Calculated properties

formula  space group  case  theory  remark  result
orthorhombic CuKSe3Zr  Cmcm  -  DFT-HSE06  -  highest principal lattice thermal conductivity at 300 K from the Peierls–Boltzmann equation with the HSE06 hybrid functional 1.96 W m-1 K-1; HSE06 isotope effect P = κ_pure/κ_nat − 1 on the lattice thermal conductivity at 300 K 0.47 %
hexagonal Ca2O8Sn3  P63mc  -  Boltzmann equation in the hybrid HSE06  -  wave-like tunneling fraction of κL at 300 K from the Boltzmann transport equation with HSE06 5.15 %; lattice thermal conductivity anisotropy κ_max/κ_min at 300 K (HSE06) 1.86; κL along the lowest-κL direction (HSE06, 300 K) 4.71 W m-1 K-1; mean relative phonon linewidth at 300 K (HSE06) 1.5 %; orientationally averaged κph at T = 300 K from the BTE with HSE06 force constants 7.42 W m-1 K-1
orthorhombic Al2InN3  Cmc21  (310) slab  DFT-r2SCAN  -  surface energy per unit area 2.05 J m⁻²
orthorhombic Rb2Te3  Pnma  temperature: 600, bands: hse06, doping: 19  Boltzmann transport at a constant relaxation time (r²SCAN's bands fitted to HSE06's, with spin-orbit coupling)  -  thermopower at n = 10¹⁹ cm⁻³ and T = 600 K within the constant scattering time approximation -446 uV/K; electron conductivity effective mass at 600 K and a carrier concentration of 10¹⁹ cm⁻³ 0.50 m0; Fermi surface complexity factor at an electron concentration of 10¹⁹ cm⁻³ and 600 K 5.8; (S²σ)_max for electron doping (CRTA, τ = 10 fs, T = 600 K) 42.0 μW/(cm K²); n-type PF_max (best axis, 600 K, τ = 10 fs) 102.8 μW/(cm K²); n-type power factor anisotropy at 600 K (best-axis peak over worst-axis value at the same doping) 323.2
monoclinic HgRhTl3  C2/m  -  PBEsol with the coupling to phonons  -  linear specific heat coefficient 8.32 mJ/(mol K²)
monoclinic S6Sc5  C2/m  -  DFT-r2SCAN  -  bulk modulus B0 87 GPa
triclinic Ag5Au4Zn2  P-1  (210) slab  DFT-r2SCAN  -  surface energy per unit area 0.92 J m⁻²
monoclinic Au2InTe3  Cc  -  r²SCAN+rVV10  -  mean atomic volume 31.6 Å^3/atom
tetragonal EuIr2Si2  I4/mmm  -  DFT-r2SCAN  the magnetic order is undecided  largest atomic magnetic moment 6.68 μB; μ0M 0.00 T; absolute value of the spin polarization at EF 0.00 %; min(E_non-FM) − EFM -1 meV per magnetic atom
orthorhombic AgGaS3Zn  C2221  temperature: 600, bands: hse06, carriers: holes, doping: 19  AMSET without the carriers' screening of phonons (r²SCAN's bands fitted to HSE06's, with spin-orbit coupling)  -  μp at 600 K from AMSET 4 cm2/V·s; hole drift mobility along the second-best axis at T = 600 K from AMSET 5 cm2/V·s; ratio of POP to total scattering rate for holes in the pristine crystal at T = 600 K 94 %; polar optical phonon scattering rate of holes in the pure crystal at 600 K 233.7 per ps; AMSET-calculated mobility at 600 K for a hole concentration of 10¹⁹ cm⁻³ 4 cm2/V·s; AMSET electrical conductivity at 600 K for a hole concentration of 10¹⁹ cm⁻³ 6 S/cm
tetragonal IrLa5S4  I4/m  -  r²SCAN, from the Fermi surface  -  ⟨ωp⟩ 2.23 eV
cubic Ge6Ho4Rh7  Im-3m  -  DFT-r2SCAN  -  mean atomic volume 16.9 Å^3/atom
tetragonal BiMgZr  P4/nmm  -  DFT-r2SCAN  -  shear modulus 37 GPa; E 95 GPa
Zr3TlO  Cmcm  -  Ziman's formula (on r²SCAN's electron-phonon coupling, with PBEsol's spin-orbit correction)  -  d ln ρe-ph/dT at T = 300 K (r2SCAN, SOC-corrected where applicable) 0.367 % per K
tetragonal CoSiSr  P4/nmm  -  r²SCAN, from the Fermi surface  -  ⟨ωp⟩ 3.29 eV
orthorhombic AgGaMg2Se4  Pmn21  temperature: 300  Boltzmann equation in r²SCAN  -  average lattice thermal conductivity at 300 K from the Boltzmann transport equation with r2SCAN 1.98 W m-1 K-1; r2SCAN BTE phonon thermal conductivity κph in the direction of poorest heat conduction at 300 K 1.81 W m-1 K-1; max-to-min anisotropy ratio of the phonon thermal conductivity at 300 K from r²SCAN BTE calculations 1.17; mean relative spectral width of the phonon modes at 300 K from Boltzmann transport theory at the r²SCAN level 2.07 %; r2SCAN BTE coherent share of κ_lat at 300 K 5.91 %
ZnAlPSe  Pmn21  -  r²SCAN+rVV10  -  total magnetic moment per atom 0.00 μB/atom
trigonal Al2FeSe4  P-3m1  -  r²SCAN+rVV10  -  E_form -0.77 eV atom⁻¹
Pd5Al6  Immm  -  DFT-r2SCAN  -  mean atomic volume 14.9 Å^3/atom
SrNi2F6  P-31m  -  r²SCAN+U  without scattering by spins  lattice thermal conductivity along the a axis at 300 K from the Boltzmann transport equation with r2SCAN+U 4.75 W m-1 K-1; b-axis κL at 300 K from the phonon BTE with r2SCAN+U 4.75 W m-1 K-1; lattice thermal conductivity along the c axis at 300 K (BTE, r2SCAN+U) 3.62 W m-1 K-1; r2SCAN+U Boltzmann-transport lattice thermal conductivity κl along the highest-κ direction at 300 K 4.75 W m-1 K-1; average κL at 300 K without isotope scattering (r2SCAN+U, phonon BTE) 4.39 W m-1 K-1
LuIrSn  P-62m  gap: HSE06  an index that was given by hand  with an index that was given by hand  best focus (BF) difference between two pitches on the photomask 7.5 nm; layer thickness d (OD = 3, λ = 193 nm) 64 nm; dense L/S contrast of the mask 95.8 %; film RI at 193 nm 1.55; Im(ñ) of the film at 193 nm 1.70
tetragonal As3In4S  I-42m  -  isotropic Eliashberg theory in r²SCAN  -  isotropic Migdal–Eliashberg critical temperature 0.2 K
tetragonal In3MnPt12  P4/mmm  -  r²SCAN, with independent particles  -  Im(ñ) of the film at 248 nm 1.89; film RI at 248 nm 1.62
Cu3Ga3SiSe8  P-4  -  DFT-HSE06  -  E_form -0.61 eV atom⁻¹